r2SCAN meta-GGA predicts that V$_6$GeC$_3$ (space group P2$_1$/m) has a second-highest principal plasma energy divided by the highest of 0.86, a flat-surface solar absorptance of 42 %, a luminous transmittance in daylight (10 nm film) of 22 %, a −ε$_1$/ε$_2$ at 633 nm of 0.03, a reflectance R at λ = 633 nm of 57 % and a reflectivity difference ΔR between polarisations at λ = 633 nm of 2 points.